Simulation summary

r2SCAN+rVV10 run on Cu2InAlSeS3 (P1) finished: crystallographic density Dx = 4.55 g/cm³, decomposition energy (negative if stable) = 25 meV atom⁻¹, cohesion energy = 4.08 eV per atom
r2SCAN run on Zr4TaAl3 (I4/mcm) finished: maximum magnetic moment on an individual atom = 0.36 μ_B, net magnetization = 0.00 T, absolute spin polarisation at the Fermi level = 0.00 %, ferromagnetic stabilization energy relative to the lowest competing magnetic order = -11 meV per magnetic atom